With TASK, we obtain for substitutional nitrogen (N_O) near the interface in an amorphous Al2O3-on-InGaZn4O7 stack, both layers amorphous (distance to interface 1 = 2.3 Å, in a-Al2O3, Al coordination number 4) (remark: one site in one model; one charge is only metastable; the glass itself may hold the carrier; includes a wider rearrangement of the stack; not converged with the cell's size; the same calculation in HSE06 missed its lab check) a (+5/+4) charge transition level above the a-InGaZn4O7 VBM of -0.43 eV.